First-principles data

We ran r²SCAN on the (101̄2) face of ReRuB₂ (rhenium ruthenium boride) (No. 187) and found that its γ_surf is 3.00 J/m².
When the (100) face of TiMnFeSi (titanium manganese iron silicide) (No. 216) is calculated with r²SCAN, the γ_surf is 1.89 J/m².
We ran r2SCAN+rVV10 on a F₄N₂O₂Zn(001) slab (No. 12) (remark: may be polar) and found that its γ_surf is 0.64 J/m².
We ran r²SCAN on the (101) face of Hf₂TiPt₃Zn₃ intermetallic (No. 62) and found that its γ_surf is 1.50 J/m².